Simulation summary

[GGA-PBEsol] Au₃CuIn₂Sn₆ [P-3m1, #164], (10-10)-oriented surface, 3.8-Å-thick slab: surface energy σ = 0.57 J/m2